Simulation summary

According to HSE, lead replacing gallium in MgLaPd2Ga in No. 119 (1 in 5) has a substitution energy of 0.53 eV.

At the r²SCAN level, P substituting for N (site 5 of 7) in Hf3Zr3TiN7 in I4mm (7.14% P) shows a lattice constant a of 3.245 Å, a lattice constant c of 31.96 Å, a mean distance from the doped site to its 6 nearest neighbours of 2.349 Å and a change in volume per atom of 4.043 %.

According to r²SCAN+D3(BJ)-ATM, Si substituting for In in InNbO4 in P2/c (1 in 4) has a substitution energy of 0.14 eV.

At the PET-OMat-S (machine-learned potential) level, manganese replacing titanium (14-fold site) in Ti3SiC in No. 63 (1 in 18) shows a substitution energy of 1.14 eV.

According to PET-MAD-S 1.6 (machine-learned potential), PdPtGe in No. 119 has a bulk modulus of 165 GPa.

At the PBE0 level, Nb substituting for Si in Si2CN4 in Pc (1 in 8) shows a calculated gap between filled and empty levels of 2.476 eV, a net spin moment of the cell of 1 μB and a largest spin moment on one atom of 0.744 μB.

At the r²SCAN50 level, S substituting for Cl in LiAgCl2 in I-42d (1 in 16) shows a calculated gap between filled and empty levels of 4.689 eV, a net spin moment of the cell of 1 μB and a largest spin moment on one atom of 0.589 μB.

At the SCAN level, KC2N2I in No. 12 shows a calculated band gap of 4.78 eV.

At the DFT-LDA level, the (110) facet of TiMnRh2 in No. 123 (8.7 Å film) (remark: doubtful: it includes the strain energy of another functional's geometry) shows a surface energy of 2.25 J/m2.

At the HSE level, a (001)-cut slab of FeRh2Al8 (about 11 Å thick (on the ordered crystal's own axes), with In for the outermost Al) shows a calculated band gap of 0.00 eV.

According to r²SCAN, the (101) facet of IrCo4 in No. 139 (7.6 Å film) has a work function of 4.55 eV.

According to r²SCAN, Mg2Cd4S3Se3 in P2/m has a lattice constant a of 6.752 Å, a lattice constant b of 3.896 Å and a lattice constant c of 9.544 Å.